Task: estimate the r²SCAN result for a 2D slab of TaSe2.
Answer: electronic density of states near the Fermi level (within about 0.2 eV) 0.772 states/eV per atom

Task: estimate the GGA-PBE result for monoclinic GaIn5As6 in Cm, #8 (+1.5% shear deformation between [001] and [010]).
Answer: strain energy per atom 0.536 meV/atom and τ 0.418 GPa

Task: estimate the GGA-PBE result for orthorhombic ordered Ta0.5Nb0.5Sb in Imm2, #44.
Answer: cell volume per atom 21.7 Å3/atom

Task: estimate the PET-OMat-S (machine-learned potential) result for rhombohedral FeCuSeTe in R3m, #160 (remark: without LO-TO splitting).
Answer: top zone-centre optical mode 187 cm^-1